Relaxed structures from a DFT study of these cases:
- an N dangling bond (backed by two Si and one Ga) with added F near the interface of Si3N4 on the polar faces of GaN
- an N dangling bond (backed by two Si and one Ga) near the interface of Si3N4 on the polar faces of GaN

They can include metastable forms and reference structures, such as a clean host or a free molecule. Learned potentials proposed many of the starting structures, and made any amorphous part.

A periodic cell (FGa75H21N146Si50, charge -1), relaxed in HSE06:
293
Lattice="11.4786 0 0 -0.4415 11.4701 0 -0.2932 -0.2245 23.9293" pbc="T T T"
H 7.213 10.33 0.03
N 10.161 1.216 0.487
N 9.16 4.386 0.684
N 6.135 4.989 0.743
N -0.007 6.582 0.689
N 6.992 1.964 0.833
N 3.835 2.728 0.842
N 10.529 9.618 0.811
N 4.32 11.102 0.799
N 1.684 0.425 0.88
N 0.752 3.569 0.871
N 3.03 5.775 0.919
N 5.249 8.08 0.889
N 2.152 8.846 0.874
N 8.294 7.36 0.95
N 7.411 10.401 1.017
Ga 8.738 2.498 1.251
Ga 9.225 10.964 1.326
Ga 3.38 0.912 1.441
Ga 0.401 1.677 1.369
Ga 5.689 3.185 1.387
Ga 4.744 6.256 1.388
Ga 1.765 7.027 1.415
Ga 10.114 7.831 1.4
Ga 0.834 10.173 1.399
Ga 6.531 0.274 1.467
Ga 2.571 4.077 1.479
Ga 10.912 4.843 1.458
Ga 7.84 5.556 1.45
Ga 3.904 9.343 1.479
Ga 6.982 8.614 1.55
N 0.349 1.739 3.35
N 8.791 2.502 3.281
N 9.213 10.934 3.309
N 6.531 0.196 3.417
N 3.473 0.949 3.403
N 5.649 3.264 3.362
N 2.562 3.995 3.425
N 10.951 4.818 3.377
N 7.869 5.547 3.381
N 4.811 6.315 3.376
N 1.683 7.086 3.394
N 10.093 7.847 3.352
N 3.902 9.366 3.409
N 0.805 10.121 3.378
N 6.992 8.613 3.461
Ga 7.007 2.001 3.949
Ga 1.68 0.452 3.975
Ga 10.084 1.236 3.991
Ga 3.902 2.733 4.02
Ga 0.796 3.503 4.006
Ga 9.195 4.261 3.992
Ga 6.095 5.029 4.007
Ga 3.024 5.801 3.975
Ga -0.064 6.592 4.029
Ga 8.334 7.331 4.017
Ga 5.218 8.081 4.043
Ga 2.118 8.863 4.022
Ga 10.522 9.649 3.985
Ga 7.45 10.424 4.004
Ga 4.338 11.157 4.048
N 7.003 1.991 5.928
N 9.205 4.272 5.942
N 3.021 5.802 5.946
N 10.52 9.652 5.943
N 1.684 0.462 5.954
N 10.087 1.225 5.958
N 3.903 2.743 5.974
N 0.805 3.508 5.96
N 6.11 5.03 5.953
N -0.074 6.58 5.976
N 8.331 7.341 5.959
N 5.22 8.094 5.982
N 2.127 8.877 5.973
N 7.449 10.415 5.956
N 4.339 11.161 5.995
Ga 6.557 0.213 6.585
Ga 3.443 0.968 6.607
Ga 0.374 1.731 6.617
Ga 8.756 2.491 6.585
Ga 5.671 3.245 6.587
Ga 2.575 4.02 6.588
Ga 10.972 4.782 6.584
Ga 7.874 5.549 6.558
Ga 4.783 6.296 6.584
Ga 1.711 7.083 6.579
Ga 10.091 7.88 6.589
Ga 6.996 8.628 6.561
Ga 3.894 9.373 6.598
Ga 0.805 10.157 6.601
Ga 9.207 10.916 6.605
N 6.55 0.202 8.548
N 8.755 2.499 8.539
N 5.667 3.239 8.541
N 2.577 4.015 8.546
N 10.988 4.783 8.532
N 7.873 5.56 8.494
N 4.794 6.284 8.529
N 1.718 7.088 8.525
N 10.096 7.91 8.537
N 6.992 8.634 8.502
N 3.897 9.361 8.54
N 3.444 0.972 8.561
N 0.383 1.732 8.59
N 0.812 10.158 8.567
N 9.205 10.919 8.564
Ga 9.202 4.303 9.123
Ga -0.066 6.597 9.094
Ga 8.317 7.352 9.094
Ga 5.238 8.075 9.114
Ga 10.084 1.234 9.195
Ga 6.992 1.982 9.187
Ga 3.898 2.752 9.209
Ga 0.835 3.516 9.233
Ga 6.127 5.015 9.161
Ga 3.023 5.793 9.172
Ga 2.129 8.872 9.179
Ga 7.436 10.4 9.178
Ga 4.323 11.154 9.15
Ga 1.704 0.45 9.261
Ga 10.542 9.691 9.251
N 9.203 4.347 11.045
N -0.083 6.634 11.007
N 8.315 7.369 11.002
N 5.255 8.032 11.045
N 10.063 1.251 11.136
N 6.145 4.981 11.115
N 3.02 5.795 11.115
N 2.144 8.858 11.136
N 7.421 10.394 11.148
N 4.289 11.112 11.083
N 1.716 0.44 11.23
N 6.997 1.966 11.154
N 3.902 2.758 11.161
N 0.84 3.536 11.228
N 10.55 9.757 11.273
Ga 10.968 4.867 11.642
Ga 10.057 7.912 11.637
Ga 6.477 0.166 11.716
Ga 8.776 2.579 11.701
Ga 7.878 5.62 11.726
Ga 4.802 6.247 11.713
Ga 1.671 7.05 11.682
Ga 6.995 8.584 11.697
Ga 3.951 9.297 11.652
Ga 3.485 0.966 11.849
Ga 0.358 1.722 11.847
Ga 5.667 3.214 11.783
Ga 2.62 4.053 11.928
Ga 9.121 11.002 11.851
Ga 0.916 10.132 11.971
H 3.703 1.096 13.427
H 0.262 1.52 13.389
N 8.947 2.972 13.547
N 9.933 7.871 13.518
N 6.098 0.014 13.552
N 10.821 5.242 13.565
N 8.103 5.772 13.639
N 5.01 6.106 13.619
N 1.381 7.189 13.574
N 6.982 8.277 13.594
N 4.106 8.743 13.615
N 2.988 4.259 13.797
N 9.024 -0.038 13.9
N 5.596 3.123 13.876
N 1.575 9.873 13.935
H 4.321 9.684 13.982
H 6.571 3.365 14.088
H 0.006 4.61 14.056
Si 9.198 4.588 14.1
Si -0.251 6.939 14.085
Si 8.398 7.419 14.148
Si 5.487 7.627 14.184
Si 2.432 8.399 14.224
Si 4.584 4.638 14.398
H 9.317 10.944 14.448
H 0.469 2.663 14.525
Si 5.627 1.341 14.606
Si 6.962 11.171 14.614
Si 8.872 1.702 14.679
N 0.573 3.428 15.19
N 7.289 1.365 15.27
Si 2.194 3.909 15.267
Si 0.97 10.557 15.337
N 1.539 0.763 15.591
N 9.348 4.375 15.746
N 10.147 1.766 15.797
N -0.194 7.117 15.812
N 2.785 7.836 15.809
N 10.755 10.555 15.771
N 4.665 0.465 15.919
N 3.373 2.74 15.864
N 5.637 7.721 15.895
N 8.523 7.828 15.873
N 6.59 10.168 15.921
N 4.795 4.785 16.139
Si -0.108 0.755 16.338
Si 3.02 1.192 16.343
Si 10.649 3.395 16.274
N 2.086 5.297 16.319
Si 1.431 6.832 16.299
H 9.146 5.092 16.425
Si 7.061 8.574 16.441
Si 4.245 7.934 16.834
Si 9.939 7.563 16.907
Si 5.285 10.868 16.921
Si 4.525 3.311 17.024
N 1.409 9.969 17.024
H 6.394 2.035 17.092
Si 3.527 5.371 17.256
Si -0.288 10.158 17.399
N 4.163 9.558 17.495
N 5.649 2.296 17.739
H 6.926 6.265 17.687
F 1.345 7.342 17.8
N 10.858 3.59 17.85
N 2.566 1.39 17.986
N 9.558 6.34 18.045
N 10.471 8.809 18.03
N -0.153 0.282 18.064
N 4.029 6.757 18.085
N 7.161 8.819 18.131
Si 2.543 9.399 18.109
N 6.852 0.105 18.184
N 3.467 3.995 18.229
H 1.909 0.701 18.328
H 8.539 1.678 18.591
Si 7.978 5.973 18.671
Si 7.447 10.379 18.879
Si 2.558 2.787 19
Si 9.668 3.558 18.997
N 8.039 4.305 19.024
Si 5.908 1.271 19.176
N 9.227 1.889 19.312
Si 10.313 0.596 19.508
Si 10.53 6.212 19.498
N 9.063 10.527 19.536
N 2.066 8.87 19.631
N 0.731 6.047 19.733
Si 6.64 8.194 19.692
Si 10.211 9.162 19.74
N 4.936 -0.042 19.947
Si 4.394 6.47 19.927
N 1.151 3.011 20
N 3.656 2.369 20.23
N 10.266 4.626 20.201
N 5.438 4.959 20.164
N 7.587 6.857 20.158
N 5.041 8.081 20.186
Si 7.002 4.062 20.342
N 6.707 9.838 20.317
N 6.263 2.498 20.373
N 10.013 7.619 20.378
Si 0.482 4.526 20.531
N 2.116 0.318 20.596
Si 1.747 7.117 20.629
Si 3.749 0.781 20.829
Si 4.794 3.453 20.753
N -0.054 9.85 20.808
Si 4.845 9.784 20.821
Si 1.69 10.085 20.806
N 3.101 6.261 20.889
Si 1.102 1.613 21.1
N 10.971 0.923 21.187
H -0.461 10.683 21.241
Si 8.731 7.334 21.475
N 3.189 9.917 21.777
Si 7.316 10.103 21.917
H 0.234 8.348 21.95
N 7.377 4.3 22.102
N 0.776 7.5 22.113
N 8.394 0.268 22.203
N 0.578 4.826 22.281
N 8.222 8.723 22.29
N 4.512 3.683 22.435
N 5.589 10.197 22.413
H 7.574 0.806 22.499
N 4.098 0.975 22.499
Si 9.808 1.248 22.54
N 9.507 6.059 22.494
N 1.658 2.325 22.581
N 10.108 2.991 22.595
H 5.562 6.156 22.566
Si 8.963 4.381 22.808
Si -0.219 6.257 22.824
Si 5.812 4.742 22.902
Si 3.424 2.447 23.039
Si 4.1 10.866 22.979
Si 0.351 3.357 23.078
H 10.162 9.364 23.722
H 4.988 7.903 23.8
H 1.865 8.548 23.781
H 7.987 7.272 23.866

A periodic cell (Ga75H21N146Si50), relaxed in r2SCAN:
292
Lattice="11.4786 0 0 -0.4415 11.4701 0 -0.2932 -0.2245 23.9293" pbc="T T T"
N 10.213 1.24 0.448
N 9.17 4.355 0.713
N 4.373 11.083 0.745
N 1.733 0.427 0.84
N 7.023 1.947 0.782
N 3.895 2.731 0.824
N 6.162 4.982 0.757
N -0.044 6.487 0.832
N 0.798 3.566 0.851
N 3.067 5.773 0.868
N 8.333 7.342 0.946
N 5.284 8.076 0.886
N 2.209 8.837 0.897
N 10.558 9.62 0.931
N 7.471 10.393 0.97
Ga 8.756 2.469 1.272
Ga 3.426 0.905 1.422
Ga 0.455 1.677 1.358
Ga 5.734 3.164 1.409
Ga 4.766 6.257 1.416
Ga 0.881 10.197 1.435
Ga 9.263 10.988 1.36
Ga 6.577 0.26 1.455
Ga 2.616 4.075 1.481
Ga 10.929 4.759 1.539
Ga 7.862 5.54 1.497
Ga 1.793 6.991 1.451
Ga 10.139 7.82 1.497
Ga 7.022 8.615 1.539
Ga 3.965 9.351 1.517
N 0.373 1.725 3.335
N 8.804 2.486 3.279
N 9.226 10.935 3.322
N 6.55 0.181 3.394
N 3.498 0.939 3.379
N 5.674 3.249 3.361
N 2.583 3.989 3.415
N 10.963 4.779 3.43
N 7.883 5.536 3.404
N 4.823 6.306 3.38
N 1.699 7.072 3.401
N 10.102 7.834 3.41
N 7.014 8.603 3.443
N 3.929 9.361 3.423
N 0.832 10.114 3.388
Ga 1.706 0.445 3.99
Ga 10.107 1.231 4.007
Ga 7.022 1.979 3.969
Ga 3.919 2.72 4.024
Ga 0.823 3.477 4.033
Ga 9.2 4.239 4.029
Ga 6.104 5.016 4.028
Ga 3.039 5.788 4.009
Ga 2.138 8.853 4.042
Ga 10.541 9.648 4.01
Ga 7.464 10.414 4.018
Ga -0.049 6.569 4.061
Ga 8.339 7.323 4.056
Ga 5.243 8.073 4.059
Ga 4.359 11.154 4.06
N 7.001 1.971 5.926
N 1.689 0.446 5.951
N 10.09 1.212 5.957
N 3.901 2.728 5.965
N 0.811 3.49 5.97
N 9.199 4.257 5.959
N 6.104 5.017 5.959
N 3.018 5.789 5.955
N -0.072 6.565 5.989
N 8.325 7.331 5.979
N 5.221 8.082 5.984
N 2.126 8.862 5.974
N 10.524 9.639 5.95
N 7.446 10.4 5.957
N 4.34 11.149 5.992
Ga 6.553 0.196 6.605
Ga 3.442 0.954 6.62
Ga 0.377 1.712 6.63
Ga 8.753 2.471 6.595
Ga 5.667 3.227 6.593
Ga 2.578 4.005 6.607
Ga 10.973 4.767 6.602
Ga 7.867 5.536 6.578
Ga 4.778 6.287 6.602
Ga 1.708 7.073 6.603
Ga 10.093 7.867 6.609
Ga 6.989 8.617 6.588
Ga 3.889 9.361 6.609
Ga 0.806 10.142 6.623
Ga 9.206 10.9 6.615
N 8.737 2.476 8.529
N 5.648 3.221 8.532
N 2.563 4.002 8.549
N 10.972 4.773 8.539
N 7.853 5.546 8.5
N 4.767 6.276 8.536
N 1.699 7.08 8.533
N 10.083 7.893 8.546
N 6.967 8.619 8.518
N 3.869 9.348 8.537
N 6.529 0.184 8.555
N 3.425 0.954 8.56
N 0.367 1.709 8.583
N 0.794 10.137 8.576
N 9.189 10.895 8.559
Ga 9.183 4.277 9.117
Ga -0.076 6.588 9.126
Ga 8.303 7.339 9.105
Ga 5.201 8.072 9.132
Ga 10.065 1.21 9.189
Ga 6.974 1.969 9.189
Ga 3.88 2.731 9.213
Ga 0.815 3.492 9.228
Ga 6.098 5 9.152
Ga 2.99 5.784 9.189
Ga 2.108 8.857 9.217
Ga 7.423 10.387 9.19
Ga 4.295 11.132 9.168
Ga 1.685 0.428 9.276
Ga 10.523 9.673 9.275
N 9.166 4.309 11.028
N -0.094 6.624 11.035
N 8.289 7.355 11.008
N 10.03 1.221 11.109
N 6.968 1.957 11.146
N 6.094 4.968 11.093
N 2.967 5.784 11.122
N 5.188 8.036 11.056
N 7.397 10.38 11.149
N 4.244 11.088 11.091
N 1.678 0.413 11.228
N 3.868 2.735 11.153
N 0.797 3.506 11.201
N 2.101 8.842 11.163
N 10.512 9.731 11.284
Ga 10.933 4.842 11.611
Ga 6.442 0.152 11.691
Ga 8.756 2.535 11.698
Ga 7.835 5.586 11.672
Ga 4.753 6.238 11.684
Ga 10.037 7.89 11.676
Ga 6.942 8.571 11.671
Ga 3.886 9.287 11.73
Ga 0.318 1.695 11.841
Ga 5.632 3.199 11.771
Ga 1.65 7.052 11.777
Ga 3.439 0.945 11.86
Ga 2.563 4.024 11.891
Ga 9.101 10.989 11.866
Ga 0.866 10.11 12.01
H 3.627 1.065 13.423
H 0.171 1.478 13.352
N 6.084 0.015 13.513
N 8.984 2.9 13.544
N 10.763 5.176 13.518
N 6.887 8.219 13.541
N 8.021 5.695 13.577
N 4.919 6.093 13.583
N 9.899 7.788 13.558
N 1.359 7.173 13.68
N 3.977 8.714 13.724
N 2.897 4.213 13.756
N 9.047 -0.033 13.915
N 5.538 3.132 13.859
N 1.408 9.873 13.946
H -0.067 4.489 13.966
Si 9.135 4.533 14.04
H 6.502 3.407 14.086
Si -0.271 6.823 14.129
Si 8.301 7.341 14.068
H 4.216 9.646 14.103
Si 5.396 7.601 14.165
Si 4.481 4.626 14.316
Si 2.268 8.435 14.438
H 9.316 10.904 14.475
Si 5.601 1.332 14.588
Si 6.96 11.183 14.553
Si 8.857 1.69 14.737
H 0.457 2.467 14.652
N 0.454 3.397 15.097
N 7.264 1.365 15.24
Si 2.1 3.822 15.21
Si 0.809 10.672 15.301
N 1.151 0.913 15.435
N 9.167 4.302 15.713
N 3.218 2.628 15.847
N -0.451 6.776 15.838
N 8.339 7.727 15.76
N 6.603 10.163 15.843
N 10.599 10.45 15.83
N 4.688 0.523 15.874
N 5.58 7.648 15.897
N 10.011 1.777 16.043
N 4.62 4.801 16.052
Si 10.568 3.414 16.171
N 1.926 5.272 16.244
N 2.668 8.26 16.162
H 9.021 5.13 16.271
Si 2.757 1.017 16.35
Si 6.991 8.576 16.368
Si 11.234 0.633 16.481
Si 9.84 7.803 16.593
N 1.877 10.75 16.66
Si 4.25 8.061 16.817
Si 5.314 10.946 16.808
Si 4.395 3.286 16.922
Si 0.461 5.787 16.932
N 10.295 9.456 16.891
H 6.361 2.155 16.98
Si 3.371 5.397 17.112
N 11.05 4.326 17.533
Si 2.615 9.586 17.503
N 4.362 9.643 17.501
N 5.653 2.441 17.665
H 6.981 6.244 17.814
N 2.439 1.517 17.978
N 6.84 0.189 18.059
N 3.741 6.835 18.104
N 9.575 6.89 18.068
N 7.146 8.844 18.071
N -0.06 0.372 18.171
N 3.46 4.091 18.18
N 0.778 6.887 18.257
H 1.889 0.804 18.439
Si 10.587 10.063 18.536
Si 8.145 6.235 18.717
Si 7.435 10.486 18.736
H 8.82 2.386 18.763
Si 5.966 1.357 19.041
Si 2.638 2.861 18.966
Si 10.19 4.088 19.035
Si 2.196 7.335 19.047
N 9.729 2.443 19.217
Si 10.846 6.796 19.228
N 2.2 9.075 19.209
N 8.951 10.95 19.239
N 8.483 4.661 19.29
Si 10.355 0.875 19.437
Si 6.628 8.243 19.624
N 5.095 0.037 19.943
Si 4.372 6.358 19.909
N -0.384 5.233 19.956
N 3.863 2.4 20.088
N 1.343 3.209 20.067
N 5.491 5.014 20.133
N 6.488 2.598 20.237
N 7.67 7.033 20.212
N 5.036 7.981 20.193
Si 7.214 4.159 20.346
N 2.569 6.125 20.276
N 6.784 9.845 20.254
N 2.244 0.394 20.51
N 10.307 7.715 20.497
Si 4.981 3.443 20.697
Si 1.16 4.89 20.669
Si 1.89 10.122 20.699
Si 3.869 0.841 20.757
Si 4.964 9.863 20.766
N 11.074 1.01 21.142
Si 1.217 1.694 21.06
Si 8.887 7.303 21.371
H -0.063 10.97 21.363
N 0.376 10.055 21.531
Si 10.703 8.871 21.622
N 3.371 9.907 21.655
Si 7.519 10.254 21.784
N 8.495 0.418 22.081
N 7.393 4.305 22.127
N 8.838 9.009 22.056
N 4.582 3.691 22.367
N 0.735 5.012 22.387
N 5.77 10.218 22.37
H 7.672 0.902 22.458
N 4.185 0.988 22.451
Si 9.929 1.333 22.511
N 10.195 3.094 22.54
N 9.469 5.989 22.464
N 1.754 2.403 22.553
H 5.589 6.154 22.575
N 0.068 7.836 22.681
Si 8.957 4.35 22.872
Si 5.847 4.738 22.938
Si 4.231 10.879 22.93
Si 3.507 2.45 23.029
Si -0.346 6.243 22.998
Si 0.452 3.455 23.057
H 0.57 8.286 23.42
H 5.004 7.901 23.796
H 2.091 8.648 23.82
H 10.178 9.353 23.85
H 8.075 7.117 23.86
H 6.97 10.123 23.906
